Computed values

We ran r²SCAN+rVV10 on the band of the antisymmetric C-H stretch of CH3 bonded to N (the higher in wavenumber of 2 such; 5 modes per cell) at the reacting site before the step O-Mo(NMe2)3* → O-MoH(NMe2)2* + MeN=CH2 (earlier: Mo(NMe2)4 binds at O-H and loses NMe2 as HNMe2) on α-cristobalite SiO2(101) with 4.9 single silanols per nm² (1.6 nm² cell) (remark: such values missed their lab check in r2SCAN+rVV10) and found that its lowest harmonic normal-mode frequency within the band is 3088 cm⁻¹ and its harmonic wavenumber of the highest mode in the band is 3117 cm⁻¹.